compound & symmetry & system & theory & surface formation energy [J/m²] \\
\hline
CaRh$_{5}$Y$_{4}$ & No. 123 & (110) face, t$_{film}$ = 9.6 Å & r²SCAN & 1.37 \\